Within r2SCAN, CoNi2AuN (No. 123) is found to have a gold electric field gradient (Vzz) of -5.00 ×10²¹ V/m², an Au-site field-gradient asymmetry parameter of 0.00, a size of the Au NMR quadrupolar coupling CQ of 66.1 MHz and a maximum gold nuclear quadrupole resonance (NQR) frequency of 33.1 MHz.

Mn on Y's site in Gd2S3-type Y2O3 (Pnma) (site 4c at 0.26 0.25 0.95, in the growth that favours it most) was studied in r2SCAN with HSE06 band edges (remark: further charges may be stable), where its defect formation energy with EF halfway between the VBM and CBM equals 1.68 eV.